{"compound": "TlAlO2", "space_group": "R32", "method": "r2SCAN", "density of states effective mass for electrons [m_e]": 3.0, "Nc at 300 K [per cm³]": 1.3e+20, "gap to the next-higher conduction band [eV]": 1.33, "hole mass [m_e]": 1.3, "DOS effective mass m*_DOS (holes) [m_e]": 1.4, "valence-band effective DOS at 300 K [per cm³]": 4.4e+19}
{"compound": "HfV4S8", "space_group": "P63/mmc", "method": "r2SCAN", "density of states effective mass for electrons [m_e]": 6.1, "Nc at 300 K [per cm³]": 3.8e+20, "energy difference from the first conduction band to the next with the same spin [eV]": 0.00, "hole mass [m_e]": 2.4, "DOS effective mass m*_DOS (holes) [m_e]": 2.4, "valence-band effective DOS at 300 K [per cm³]": 9.4e+19}
{"compound": "BaZnNiF7", "space_group": "P21/c", "method": "r2SCAN+U", "density of states effective mass for electrons [m_e]": 8.0, "Nc at 300 K [per cm³]": 5.7e+20, "energy difference from the first conduction band to the next with the same spin [eV]": 0.00, "ΔE from CBM to opposite-spin CBM [eV]": 1.58, "hole mass [m_e]": 6.1, "DOS effective mass m*_DOS (holes) [m_e]": 5.8}
{"compound": "NaCu2UCl8", "space_group": "P-1", "method": "r2SCAN+U", "density of states effective mass for electrons [m_e]": 10, "Nc at 300 K [per cm³]": 8.4e+20, "energy difference from the first conduction band to the next with the same spin [eV]": 1.01, "hole mass [m_e]": 21, "DOS effective mass m*_DOS (holes) [m_e]": 9.4, "valence-band effective DOS at 300 K [per cm³]": 7.3e+20}
{"compound": "CdGeN2", "space_group": "I-42d", "method": "r2SCAN", "density of states effective mass for electrons [m_e]": 0.15, "Nc at 300 K [per cm³]": 1.4e+18, "gap to the next-higher conduction band [eV]": 2.40, "hole mass [m_e]": 1.2, "DOS effective mass m*_DOS (holes) [m_e]": 2.5, "valence-band effective DOS at 300 K [per cm³]": 9.7e+19}
{"compound": "C10H22Cl2CuN2O8S2", "space_group": "P-1", "method": "r2SCAN+rVV10", "density of states effective mass for electrons [m_e]": 6.8, "Nc at 300 K [per cm³]": 4.5e+20, "energy difference from the first conduction band to the next with the same spin [eV]": 2.82, "ΔE from CBM to opposite-spin CBM [eV]": 2.83, "hole mass [m_e]": 7.4, "DOS effective mass m*_DOS (holes) [m_e]": 3.7}
{"compound": "HfSe4Br2Cl4", "space_group": "P-1", "method": "r2SCAN+rVV10", "density of states effective mass for electrons [m_e]": 4.6, "Nc at 300 K [per cm³]": 2.5e+20, "gap to the next-higher conduction band [eV]": 1.06, "hole mass [m_e]": 3.5, "DOS effective mass m*_DOS (holes) [m_e]": 6.6, "valence-band effective DOS at 300 K [per cm³]": 4.3e+20}
{"compound": "RbTi3NbO9", "space_group": "Pmn21", "method": "r2SCAN", "density of states effective mass for electrons [m_e]": 2.9, "Nc at 300 K [per cm³]": 1.3e+20, "gap to the next-higher conduction band [eV]": 0.00, "hole mass [m_e]": 8.8, "DOS effective mass m*_DOS (holes) [m_e]": 11, "valence-band effective DOS at 300 K [per cm³]": 9e+20}